- C2H6Hg (P21/c): rVV10 (remark: doubtful) hole effective mass mh* harmonically averaged over directions 2.102 mₑ
- C4H9N (P2_1/c), +6.75% shear, axes [100] and [010]: rVV10 (remark: doubtful: the cell may not be fully relaxed) hole effective mass mh* harmonically averaged over directions 2.987 mₑ
- TaLaMg2O6 (R-3): PBEsol (remark: doubtful) hole effective mass mh* harmonically averaged over directions 1.676 mₑ
- Cd2Pb3S5 (I4/mmm), (100)-plane biaxial strain: -0.75%: LDA hole effective mass mh* harmonically averaged over directions 0.238 mₑ